Computed values

crystal  symmetry  theory  remark  transverse speed of sound in a polycrystal [km/s]  elastic Debye temperature [K]
Mn3CrPt12  Im-3m  PBEsol  -  2.354  322.0
PdAu5Cu4  Cmmm  r²SCAN  -  1.633  223.3
Be3ZnTe2S2  Cmm2  PET-MAD-S 1.6 (machine-learned potential)  -  3.163  387.1
MoFe2Pt3  P4/mmm  PBEsol  -  2.857  393.9
Au4In4SnBi3  Pm  r²SCAN  -  1.013  115.1
CuNi2In  Cmcm  SevenNet-l3i5 (machine-learned potential)  -  2.027  287.2
Sc4Ta2B3C  P1  PBEsol  -  3.276  435.5
SrPb2Sn3Se9  C2  MACE-MPA-0 (machine-learned potential)  doubtful: it relaxed to a cell whose proportions differ from the given one's by over 8%  0.880  92.10
Li2Si3GeAs6  P1  PBEsol  -  2.468  294.3
Sr6LiMgIn4  C2/m  PBEsol  -  1.970  203.1
BaCaAg2SeTeF2  Imm2  SevenNet-l3i5 (machine-learned potential)  -  1.637  193.3
Ru5NiIr5Co  Imm2  PET-OMat-S (machine-learned potential)  -  3.324  458.8